Q: What does r²SCAN ΔSCF give for a Ga atom (neighbours O at 1.87, 1.87 and 1.87 Å; H at 1.53 Å; nearest metal Zn at 3.02 Å; 1.53 Å from the defect) at an O vacancy holding one H (charge +1; as H on metal; the missing O was bonded to 1 In and 3 Zn; nearest metals Zn at 1.9 Å, Zn at 2.3 Å, In at 2.6 Å, Zn at 2.9 Å and Ga at 3.2 Å) in amorphous InGaZnO4 (cooled at 270 K/ps) (remark: not checked against measurements; a learned potential made the glass; includes a lasting rearrangement of the glass; without the cell's charged background, about 0.2 eV higher per unit of positive charge)?
A: The gallium 2p core-level binding energy minus its mean value in the film without defects is -0.74 eV.